{"compound": "bixbyite In₂O₃", "system": "nitrogen–vacancy defect pair (N_O–V_In), charge +1, spin 1/2, on the In site with 6 O at a mean 2.19 Å, about C1 symmetry", "method": "r2SCAN on HSE06 geometries", "remark": "this charge is never the stable one", "total net spin on indium atoms [electrons]": 0.03, "total net spin on nitrogen atoms [electrons]": 0.70, "total net spin on oxygen atoms [electrons]": 0.27}
{"compound": "zinc-blende InP", "space_group": "F-43m", "system": "In on P's site, charge 0, spin 1, about C3v symmetry", "method": "HSE06", "total net spin on indium atoms [electrons]": 1.29, "total net spin on phosphorus atoms [electrons]": 0.71}
{"compound": "tetragonal rutile SnO₂", "system": "indium–nitrogen defect pair (In_Sn–N_O), charge +3, spin 1/2, about C1 symmetry", "method": "r2SCAN on HSE06 geometries", "total net spin on indium atoms [electrons]": 0.02, "total net spin on nitrogen atoms [electrons]": 0.59, "total net spin on oxygen atoms [electrons]": 0.37, "total net spin on tin atoms [electrons]": 0.02}